Simulation summary

According to DD-r2SCAN, Fe_{Ti} in anatase titanium dioxide (most stable geometry for each charge state) (remark: not checked against measurements) has a relaxation volume (charge state -1, electron reservoir at the VBM) of 1.6 Å³ and a relaxation volume at charge -1, Fermi level at the bottom of the conduction band of 1.8 Å³. At the DD-r2SCAN level, the (V_{O}–V_{O}) defect complex in HZO (space group Pc) (chemically ordered alloy, most stable configuration at every charge state) (remark: not checked against measurements) shows a relaxation volume (charge state +2, electron reservoir at the VBM) of -2.3 Å³, a relaxation volume at charge +2, Fermi level at the bottom of the conduction band of 2.0 Å³, a dΔE_f/dε for (001) in-plane biaxial strain (positive in tension), q = +2, εF = 0 at the VBM of 63 meV/% and a dE^f/dε under [100] uniaxial tension, charge state +2, EF = EV of 12 meV/%. According to DFT-r2SCAN, Cr on Ga's site in InGaZnO4 (space group P2/m) (with its cations ordered, in its lowest form at each charge) (remark: not checked against measurements) has a relaxation volume (charge state +2, electron reservoir at the VBM) of 5.0 Å³ and a relaxation volume at charge +2, Fermi level at the bottom of the conduction band of 11.4 Å³. According to HSEsol, the (N_{O}–F_{i}) defect complex in alpha-quartz silica (most stable geometry for each charge state) (remark: not checked against measurements) has a defect relaxation volume for q = 0 of 12.7 Å³, a dE_f/dε for biaxial strain in the (001) plane, tension positive, q = 0 of -51 meV/%, a strain sensitivity of the defect formation energy under [100] uniaxial tensile stress, signed minimum over orientations (q = 0) of -36 meV/% and a rate of change of the formation energy with uniaxial-stress tensile strain along [100], q = 0, highest value over orientations of -3 meV/%. At the DFT-r2SCAN level, off-center substitutional Cl at the Al site in Al3Ir intermetallic (space group P63/mmc) (2b sublattice of Al) (remark: the lattice has imaginary phonons in one or more functionals) shows a relaxation volume in a 192-site supercell of 8.7 Å³, a distance from the point-defect atom to the closest aluminum atom of 2.43 Å and an off-centre displacement of the Cl defect atom from its site of 1.23 Å. According to DFT-r2SCAN, O on N's site next to a vacancy of Si in Si2N2O (space group Cmc21) (in its lowest form at each charge) (remark: not checked against measurements) has a relaxation volume (charge state +1, electron reservoir at the VBM) of -11.8 Å³, a relaxation volume at charge +1, Fermi level at the bottom of the conduction band of -1.1 Å³, a dΔE_f/dε for (001) in-plane biaxial strain (positive in tension), q = +1, εF = 0 at the VBM of 306 meV/% and a dE^f/dε under [100] uniaxial tension, charge state +1, EF = EV of 104 meV/%. According to DFT-r2SCAN, B on Ge's site next to interstitial F in diamond-cubic Ge (space group Fd-3m) (in its lowest form at each charge) (remark: the pair may not be bound) has a relaxation volume (charge state -2, electron reservoir at the VBM) of -13.6 Å³, a relaxation volume at charge -2, Fermi level at the bottom of the conduction band of -28.5 Å³, a lower bound over defect orientations of the formation energy change per unit tensile biaxial strain in the (001) plane, charge -2, Fermi level at VBM of 71 meV/%, an upper bound over defect orientations of the formation energy change per unit tensile biaxial strain in the (001) plane, charge -2, Fermi level at VBM of 84 meV/%, a dE_f/dε for uniaxial stress ∥ [110] (ε > 0 in tension, q = -2, EF = E_VBM, min. over orientations) of 32 meV/% and an upper limit over orientations of the formation energy vs. tensile strain slope, uniaxial stress along [110], charge -2, Fermi energy at the valence band edge of 41 meV/%. At the DD-r2SCAN level, the (F_{C}–V_{C}) defect complex in 4H-silicon carbide (space group P63mc) (most stable geometry for each charge state) (remark: not checked against measurements) shows a defect relaxation volume for q = 0 of 4.2 Å³, a dE_f/dε for biaxial strain in the (001) plane, tension positive, q = 0 of -76 meV/%, a strain sensitivity of the defect formation energy under [100] uniaxial tensile stress, signed minimum over orientations (q = 0) of -132 meV/% and a rate of change of the formation energy with uniaxial-stress tensile strain along [100], q = 0, highest value over orientations of 40 meV/%. According to DFT-PBEsol, N_{i} in ferroelectric orthorhombic hafnia (most stable configuration on the diffusion path) (remark: depends on the cell's size; a rival form or path lies close; not checked against measurements) has a relaxation volume (charge state -3, electron reservoir at the VBM) of 10.9 Å³ and a relaxation volume at charge -3, Fermi level at the bottom of the conduction band of 5.5 Å³. According to DFT-r2SCAN, Si_{Ga} in wurtzite gallium nitride (most stable geometry for each charge state) (remark: not checked against measurements) has a relaxation volume (charge state +1, electron reservoir at the VBM) of -4.8 Å³, a relaxation volume at charge +1, Fermi level at the bottom of the conduction band of 0.9 Å³, a dΔE_f/dε for (001) in-plane biaxial strain (positive in tension), q = +1, εF = 0 at the VBM of 61 meV/% and a dE^f/dε under [100] uniaxial tension, charge state +1, EF = EV of 21 meV/%. According to DFT-r2SCAN, interstitial Ge in bixbyite In2O3 (space group Ia-3) (in the lowest form on its migration path) (remark: depends on the cell's size; a rival form or path lies close; not checked against measurements) has a relaxation volume (charge state +4, electron reservoir at the VBM) of 28.9 Å³ and a relaxation volume at charge +4, Fermi level at the bottom of the conduction band of 50.6 Å³. According to DFT-r2SCAN, Pt_{W} in tungsten (space group Im-3m) has a relaxation volume in a 216-site supercell of -0.2 Å³, a distance from the point-defect atom to the closest tungsten atom of 2.79 Å and a Bader charge of the Pt defect atom of -1.28 e. According to DD-r2SCAN, Si on N's site in wurtzite AlN (space group P63mc) (in its lowest form at each charge) (remark: not checked against measurements) has a defect relaxation volume for q = 0 of 17.9 Å³, a dE_f/dε for biaxial strain in the (001) plane, tension positive, q = 0 of -335 meV/%, a strain sensitivity of the defect formation energy under [100] uniaxial tensile stress, signed minimum over orientations (q = 0) of -162 meV/% and a rate of change of the formation energy with uniaxial-stress tensile strain along [100], q = 0, highest value over orientations of -98 meV/%. At the DFT-r2SCAN level, the (Ge_{Si}–N_{Si}) defect complex in diamond cubic silicon (most stable geometry for each charge state) shows a relaxation volume (charge state -1, electron reservoir at the VBM) of -19.7 Å³, a relaxation volume at charge -1, Fermi level at the bottom of the conduction band of -16.9 Å³, a dΔE_f/dε for (001) in-plane biaxial strain (positive in tension), q = -1, εF = 0 at the VBM of 151 meV/%, a dE_f/dε for uniaxial stress ∥ [110] (ε > 0 in tension, q = -1, EF = E_VBM, min. over orientations) of -3 meV/% and an upper limit over orientations of the formation energy vs. tensile strain slope, uniaxial stress along [110], charge -1, Fermi energy at the valence band edge of 144 meV/%. At the DFT-r2SCAN level, Rh_{Al} in rhodium aluminide (space group Pm-3m) shows a relaxation volume in a 216-site supercell of 2.6 Å³, a distance from the point-defect atom to the closest rhodium atom of 2.65 Å and a Bader charge of the Rh defect atom of -0.40 e. According to DFT-r2SCAN, C_{i} in cobalt monosilicide (space group P213) (additional low-energy C_i geometry, neighbors Co ×3 and Si ×3, nearest perfect-crystal Si site 1.77 Å away) (remark: rough, from a coarse k-mesh) has a relaxation volume of 8.8 Å³. According to DFT-HSE06, Y_{Al} in alpha-aluminum oxide (most stable geometry for each charge state) (remark: not checked against measurements) has a relaxation volume (charge state +1, electron reservoir at the VBM) of 14.3 Å³ and a relaxation volume at charge +1, Fermi level at the bottom of the conduction band of 22.5 Å³. According to DFT-r2SCAN, Pt_{Si} in tantalum disilicide (space group P6222) has a relaxation volume in a 243-site supercell of 6.1 Å³, a distance from the point-defect atom to the closest silicon atom of 2.52 Å and a Bader charge of the Pt defect atom of -1.39 e. According to DFT-r2SCAN, P_{Si} in CaF2-type nickel disilicide (remark: not checked against measurements) has a relaxation volume of 1.8 Å³, a strain derivative of the formation energy under tensile biaxial strain in the (001) plane of -11 meV/% and a ∂E_form/∂ε for [100] uniaxial loading with free lateral relaxation, tensile strain positive of -3 meV/%. According to DD-r2SCAN, Al on Ge's site in α-quartz GeO2 (space group P3121) (in its lowest form at each charge) (remark: not checked against measurements) has a relaxation volume (charge state +1, electron reservoir at the VBM) of 3.8 Å³ and a relaxation volume at charge +1, Fermi level at the bottom of the conduction band of 11.4 Å³. According to DFT-HSE06, N_{O} in copper(I) oxide (space group Pn-3m) (most stable geometry for each charge state) (remark: not checked against measurements) has a defect relaxation volume for q = 0 of -1.7 Å³. According to DFT-r2SCAN, Si on Ga's site next to interstitial H in zinc-blende GaP (space group F-43m) (in its lowest form at each charge) (remark: the pair may not be bound; not checked against measurements) has a relaxation volume (charge state +2, electron reservoir at the VBM) of 10.1 Å³, a relaxation volume at charge +2, Fermi level at the bottom of the conduction band of 4.0 Å³, a lower bound over defect orientations of the formation energy change per unit tensile biaxial strain in the (001) plane, charge +2, Fermi level at VBM of -81 meV/%, an upper bound over defect orientations of the formation energy change per unit tensile biaxial strain in the (001) plane, charge +2, Fermi level at VBM of -55 meV/%, a dE_f/dε for uniaxial stress ∥ [110] (ε > 0 in tension, q = +2, EF = E_VBM, min. over orientations) of -63 meV/% and an upper limit over orientations of the formation energy vs. tensile strain slope, uniaxial stress along [110], charge +2, Fermi energy at the valence band edge of -15 meV/%. At the DD-r2SCAN level, the (Mg_{Ga}–V_{O}) defect complex in β-gallium(III) oxide (most stable geometry for each charge state) (remark: not checked against measurements) shows a relaxation volume (charge state -1, electron reservoir at the VBM) of -0.4 Å³, a relaxation volume at charge -1, Fermi level at the bottom of the conduction band of -7.6 Å³, a dΔE_f/dε for (001) in-plane biaxial strain (positive in tension), q = -1, εF = 0 at the VBM of 49 meV/% and a dE^f/dε under [100] uniaxial tension, charge state -1, EF = EV of -44 meV/%. At the DFT-r2SCAN level, W_{Si} in ruthenium monosilicide (space group Pm-3m) shows a relaxation volume in a 216-site supercell of 7.8 Å³, a distance from the point-defect atom to the closest ruthenium atom of 2.56 Å and a Bader charge of the W defect atom of 1.05 e.